First-principles data

formula  symmetry  case  functional  remark  result
CuAg$_3$Hg$_2$Si$_2$S$_8$  P1, No. 1  at 1 GPa  PBEsol  -  hole effective mass (harmonic mean over directions) 0.502 m0
K$_3$In$_2$Br$_5$  I4/mmm, No. 139  -  r2SCAN  -  hole effective mass (harmonic mean over directions) 0.447 m0
LiSb$_3$O$_4$Br$_2$  Amm2, No. 38  +2% biaxial strain in the (100) plane, other dimensions held  r2SCAN+D4+SOC  -  hole effective mass (harmonic mean over directions) 0.970 m0; energy relative to the unstrained structure 5.850 meV/atom; average in-plane stress (tensile positive) 2.548 GPa
GeIn$_2$S$_4$  C2/m, No. 12  -  r2SCAN  doubtful  hole effective mass (harmonic mean over directions) 0.380 m0